compound, space group, functional, calculated energy gap [eV]
HfMoO5, "Pmn21, orthorhombic", r²SCAN, 1.0